First-principles data

a-In–Ga–Zn–O with cation ratio In:Ga:Zn = 1:1:2, O atom (bonded to 3 In and 1 Zn; 2.89 Å from the defect) at an O vacancy (charge 0; the missing O was bonded to 2 In and 2 Zn; nearest metals Zn at 1.7 Å, In at 1.7 Å, In at 2.3 Å, Zn at 3.0 Å and Ga at 3.5 Å); r2SCAN (remark: such values missed their lab check; a learned potential made the glass; the structure isn't a minimum in HSE06); C_Q(¹⁷O): 1.36 MHz; quadrupolar asymmetry parameter ηQ: 0.61
H diffusion into the Ir(111) surface, the most weakly bound atom of an adsorbed layer of 15.5 H atoms/nm² (9 per cell), with the others left on the surface, from its most stable site up to 2.15 Å deep to that 2.15 to 4.3 Å deep, no tunneling; BEEF-vdW + harmonic transition-state theory on rescaled rev-vdW-DF2 geometries and vibrations (remark: not checked against measurements); log₁₀(k/s⁻¹) at 200 °C: 7.0; log₁₀(k/s⁻¹) at 300 °C: 8.1; log₁₀(k/s⁻¹) at 400 °C: 8.8